Simulation summary

We ran r2SCAN on cubic V6AlGe (Pm-3) and found that its net magnetic moment μ is 0.30 μB per atom.
We ran r2SCAN on Ti2NiPtGa2 (P-6m2) and found that its N(E_F) with SOC is 0.48 per eV per atom.
When rhombohedral TlYIn2I6 (R3) is calculated with r2SCAN+rVV10, the shortest Y–I bond length is 3.01 angstrom, the shortest Tl–I bond length is 3.38 angstrom and the shortest In–I bond length is 3.43 angstrom.
We ran r2SCAN on tetragonal La2Pd3SnGe4 (P-4m2) and found that its average La Bader charge is 1.57 e, its average Pd Bader charge is -0.78 e, its average Sn Bader charge is 0.13 e and its average Ge Bader charge is -0.23 e.
We ran r2SCAN+U+rVV10 on Cs2MgMnCl6 (Fm-3m) and found that its density of states effective mass for electrons is 0.40 m₀, its effective conduction band density of states (300 K) is 6.3e+18 per cm³, its spacing of the two lowest conduction bands in the spin channel of the CBM is 0.18 eV, its effective mass (holes) is 2.1 m₀, its m*_DOS,h is 3.1 m₀ and its effective valence band density of states (300 K) is 1.4e+20 per cm³.
We ran r2SCAN+rVV10 on AgInCl4 (P-42c) and found that its electron mass m* in the basal (ab) plane is 0.48 m₀ and its electron effective mass along c is 0.50 m₀.
We ran HSE06 on tetragonal Rb2MnCl5 (I4mm) and found that its calculated E_gap is 1.88 eV.
We ran r2SCAN shifted to the HSE06 gap on orthorhombic Zn3(VO)2(PO4)4 (Fmm2) and found that its n_a(589 nm) is 1.86, its refractive index n along [010] at λ = 589 nm is 1.92 and its refractive index at 589 nm for light polarized along c is 1.82.